DFT results

Q: What does BEEF-vdW give for Ni7Cu3 (C2/m)?
A: The E_form is 0.0 eV/atom.

Task: estimate the r²SCAN result for tetragonal TiY4N5 (I4/m).
Answer: density 5.822 g/cm^3, average nearest-neighbor distance 2.287 Å, lattice parameter a 7.506 Å, c 4.794 Å and average distance from the Ti site to its 6 nearest neighbors 2.279 Å

Task: estimate the HSE result for hexagonal Ga4LiNa3C4 (P-6m2).
Answer: volume 15 A^3/atom

Q: What does r²SCAN give for orthorhombic Ni3CoHf4Si4 (Pmm2)?
A: The near-Fermi-level density of states (DOS, window half-width ≈ 0.4 eV) is 0.434 states/eV per atom.

Q: What does HSE give for tetragonal ordered NbW0.2Mo0.8 (P4/mmm) (remark: without LO-TO splitting)?
A: The highest phonon wavenumber at q = 0 (without LO–TO splitting) is 269 1/cm.

Task: estimate the DFT-LDA result for orthorhombic TlSnAgS3 (Cmcm) (+1.6% (001) biaxial strain).
Answer: absorption edge at α = 10 μm⁻¹ 1.485 eV, reflectance at 589 nm 44.58 %, 589 nm refractive index 4.620, 193 nm refractive index 1.414 and imaginary part of the refractive index at 193 nm 1.783

Task: estimate the rSCAN result for rhombohedral GaCrB2O6 (R-3) (+1.5% strain applied along the [0001] axis).
Answer: calculated band gap 3.1 eV

Q: What does r²SCAN give for orthorhombic Al5Co6W (Cmmm) (spin polarisation off) (remark: doubtful: it includes the strain energy of another functional's geometry)?
A: The energy difference ΔE relative to the calculation started from ferromagnetic (FM) order is 137.5 meV per Co atom.

Q: What does r²SCAN give for tetragonal U2N2Te (I4/mmm) (+3.6% [100]/[001] shear strain)?
A: The near-Fermi-level density of states (DOS, window half-width ≈ 0.2 eV) is 0.510 states/eV per atom, the spin polarization near the Fermi level is 100 % and the largest atomic spin magnetic moment is 1.972 μB.

Task: estimate the r²SCAN result for orthorhombic MnCdSSe (Pmm2) (in the unit cell of CdZnSSe).
Answer: total magnetic moment per atom 1.2 μ_B/atom

Task: estimate the PET-OMat-S (machine-learned potential) result for monoclinic Ga2Al2InSb5 (Cc).
Answer: Hill-averaged shear modulus GH 24.98 GPa, E_VRH 62.89 GPa, frequency of the highest optical mode at Γ in the computed cell 296.8 1/cm, energy difference ΔE with respect to the Imm2 ordered configuration -0.315 meV atom⁻¹, Voigt-Reuss-Hill Poisson ratio ν_VRH 0.259 and empirically predicted hardness HV 3.773 GPa

Q: What does GGA-PBEsol give for L12 Ni3Co (remark: doubtful)?
A: The total magnetic moment per atom is 0.9 μ_B/atom.
Experimentally, Ni3Co (Fm-3m) has a saturation moment per atom of 0.9 μB (extrapolated to 0 K and infinite field, magnetic induction).

Task: estimate the r²SCAN result for monoclinic Zn3Hg2MgCaS7 (Cm) (at a pressure of 2 GPa).
Answer: calculated band gap 1.8 eV

Task: estimate the WC result for SrO (Pm-3m).
Answer: orientationally averaged effective hole mass (harmonic average) 0.740 mₑ

Q: What does optB88-vdW give for trigonal Bi2Pb7 (P-31m) (remark: doubtful: the k-mesh, or the interpolation on it, may be too coarse)?
A: The near-Fermi-level density of states (DOS, window half-width ≈ 0.2 eV) is 0.614 states/eV per atom.

Q: What does SevenNet-l3i5 (machine-learned potential) give for hexagonal AgCaAs (P63mc)?
A: The Hill-averaged shear modulus GH is 23.16 GPa, the E_VRH is 60.77 GPa, the C11 is 111.1 GPa, the C12 is 69.62 GPa, the C13 is 32.09 GPa and the C33 is 52.66 GPa.